DFT (PBEsol) gives GaAl2As3 (Pm) a Voigt–Reuss–Hill shear modulus of 40.08 GPa, a polycrystalline Young's modulus (Hill) of 101.4 GPa, a Poisson's ratio νH in the Hill approximation of 0.265 and a HV (empirical estimate) of 6.053 GPa.
DFT-LDA predicts that ordered Cd0.75Zn0.25S0.75Te0.25 (Pm) has a Voigt–Reuss–Hill shear modulus of 17.37 GPa, a polycrystalline Young's modulus (Hill) of 48.20 GPa, a Poisson's ratio νH in the Hill approximation of 0.387, a longitudinal acoustic velocity (polycrystalline average) of 4.206 km s⁻¹, a transverse wave speed cT in a polycrystalline solid of 1.804 km s⁻¹ and a Debye temperature from elastic constants of 209.4 K.
PET-OMAD-S (machine-learned potential) gives Ca4GeTe5 (I4) a Voigt–Reuss–Hill shear modulus of 25.08 GPa, a polycrystalline Young's modulus (Hill) of 61.49 GPa, a second-order elastic constant C11 of 87.94 GPa, a second-order elastic constant C12 of 17.98 GPa, a second-order elastic constant C13 of 9.00 GPa and a second-order elastic constant C33 of 88.71 GPa.
MACE-MPA-0 (machine-learned potential) predicts that Co5Ga (C2/m) has a Voigt–Reuss–Hill shear modulus of 77.45 GPa, a polycrystalline Young's modulus (Hill) of 202.5 GPa, a Poisson's ratio νH in the Hill approximation of 0.307, a longitudinal acoustic velocity (polycrystalline average) of 5.612 km s⁻¹, a transverse wave speed cT in a polycrystalline solid of 2.959 km s⁻¹ and a Debye temperature from elastic constants of 437.6 K.
SevenNet-l3i5 (machine-learned potential) gives WNi5PtCu5 (Cm) a Voigt–Reuss–Hill shear modulus of 57.68 GPa, a polycrystalline Young's modulus (Hill) of 156.9 GPa, a Γ-point frequency of the computational cell's topmost phonon branch of 242.9 1/cm, an excess enthalpy over a mechanical mixture of Cmmm WPt6Cu5 and Cmmm WNi6Cu5 of -11.23 meV/atom, a Poisson's ratio νH in the Hill approximation of 0.361 and a longitudinal acoustic velocity (polycrystalline average) of 4.836 km s⁻¹.
SevenNet-l3i5 (machine-learned potential) gives GdBiO4 (P21/c) a Voigt–Reuss–Hill shear modulus of 45.65 GPa, a polycrystalline Young's modulus (Hill) of 119.7 GPa, a Poisson's ratio νH in the Hill approximation of 0.311, a longitudinal acoustic velocity (polycrystalline average) of 4.476 km s⁻¹, a transverse wave speed cT in a polycrystalline solid of 2.344 km s⁻¹ and a Debye temperature from elastic constants of 321.4 K.
PET-OMAD-S (machine-learned potential) gives YTi2Rh2 (I4/mmm) a Voigt–Reuss–Hill shear modulus of 29.19 GPa, a polycrystalline Young's modulus (Hill) of 81.31 GPa, a second-order elastic constant C11 of 159.6 GPa, a second-order elastic constant C12 of 113.6 GPa, a second-order elastic constant C13 of 111.8 GPa and a second-order elastic constant C33 of 147.7 GPa.
SevenNet-0 (machine-learned potential) predicts that BaCa3Au2O4Cl2 (Pm) has a Voigt–Reuss–Hill shear modulus of 19.19 GPa, a polycrystalline Young's modulus (Hill) of 51.48 GPa, a Γ-point frequency of the computational cell's topmost phonon branch of 546.5 1/cm, an excess enthalpy over a mechanical mixture of R-3m Ba2AuO2Cl and R-3m Ca2AuO2Cl of 34.30 meV/atom, a Poisson's ratio νH in the Hill approximation of 0.341 and a longitudinal acoustic velocity (polycrystalline average) of 3.953 km s⁻¹.